Computed values

At the r2SCAN level, LaPd3B in Pm-3m (at 4 GPa) shows a density of states within about 0.2 eV of the Fermi energy of 0.814 states/eV per atom.
According to PBE, Hg₅Se₂Te₃ in No. 166 (remark: doubtful) has a density of states within about 0.2 eV of the Fermi energy of 0.480 states/eV per atom.
According to LDA, ZrTiS₂Se₂ in No. 6 (-1.2% isotropic strain within the (100) plane) has a density of states within about 0.2 eV of the Fermi energy of 0.177 states/eV per atom.
At the PBE level, antifluorite magnesium plumbide shows a density of states within about 0.2 eV of the Fermi energy of 0.099 states/eV per atom.